Simulation summary

Task: estimate the r2SCAN+rVV10 result for K1 P1 (space group P2₁2₁2₁) (at 300 kelvin).
Answer: lattice thermal conductivity (κ_l) along [100] 1.7 W/(m·K), lattice thermal conductivity κ_l in the b direction 0.88 W/(m·K) and κ_L along c 0.89 W/(m·K)

Task: estimate the DFT (r2SCAN) result for Cr1 Mn2 S1 Se3 (space group Cm) (at 300 kelvin) (remark: metallic, and in good metals electrons carry most of the heat; the lattice part leaves out scattering by electrons, so may be too high).
Answer: lattice thermal conductivity (κ_l) along [100] 1.6 W/(m·K), lattice thermal conductivity κ_l in the b direction 2.4 W/(m·K) and κ_L along c 1.7 W/(m·K)

Q: What does r2SCAN+U give for AgCrOF4 (space group P-1) (at 300 K) (remark: metallic, and in good metals electrons carry most of the heat; the lattice part leaves out scattering by electrons, so may be too high)?
A: The lattice component of thermal conductivity (κ_l) is 3.4 W/(m·K), the isotopically pure lattice thermal conductivity is 3.4 W/(m·K), the phonon thermal conductivity for a grain size of 100 nm is 3.0 W/(m·K), the lattice thermal diffusivity is 1.2 mm²/s, the isochoric heat capacity per unit volume is 2.72 MJ/(m³ K) and the anharmonic phonon line width in % of frequency (heat-capacity-weighted average) is 5.9.

Q: What does r2SCAN+U give for Fe1 Ir1 O6 Sc1 (space group P3̄1c) (at 300 kelvin)?
A: The lattice thermal conductivity (κ_l) along [100] is 5.6 W/(m·K), the lattice thermal conductivity κ_l in the b direction is 5.6 W/(m·K) and the κ_L along c is 5.0 W/(m·K).